First-principles data

| compound | symmetry | system | method | r<sub>min</sub>(Cl–O), charge state q = +5 [angstrom] | r<sub>min</sub>(Cl–Li), charge state q = -1 [angstrom] |
|---|---|---|---|---|---|
| ferroelectric lithium metatantalate | R3c | chlorine interstitial | r2SCAN | 1.59 | 2.12 |